Simulation summary

r²SCAN+D3(BJ) run on MgRh5 (P-62m), on the lattice of MgCu5 finished: D(E) averaged from about 0.2 eV below to about 0.2 eV above EF = 0.776 states/eV per atom
DFT-LDA run on Nb6PdGa intermetallic (Pm-3) finished: D(E) averaged from about 0.2 eV below to about 0.2 eV above EF = 1.542 states/eV per atom
HSE06 hybrid DFT run on TiGaSi (Cmcm), -2.4% biaxial strain in the (001) plane finished: D(E) averaged from about 0.2 eV below to about 0.2 eV above EF = 0.329 states/eV per atom, strain-induced change in total energy = 14.84 meV atom⁻¹, mean in-plane stress σ∥ (positive = tensile) = -6.992 GPa
rSCAN run on HfZn2 (P6/mmm) finished: D(E) averaged from about 0.2 eV below to about 0.2 eV above EF = 0.562 states/eV per atom, average band velocity magnitude at EF = 5.057 10⁵ m/s